First-principles data

gadolinium orthoaluminate perovskite / r²SCAN / mean net atomic charge of Gd from Bader analysis: 2.16 e / mean net atomic charge of Al from Bader analysis: 2.59 e / mean net atomic charge of O from Bader analysis: -1.58 e
AlCo₂Nb₂Sb (space group #122) / r²SCAN / mh* (ab plane): 0.50 mₑ / c-axis hole effective mass: 1.8 mₑ